At the HISS level, the point defect Mo$_{\mathrm{Ge}}$ in tetragonal GeO$_{2}$ (M$_{tot}$ = 1 μ_B at q = +1, M$_{tot}$ = 2 μ_B at q = 0) shows a mass-weighted lattice relaxation ΔQ between the +1 and 0 charge states of 0.88 amu^½ Å and a largest shift in atomic position between the relaxed +1 and 0 charge states of 0.06 angstrom.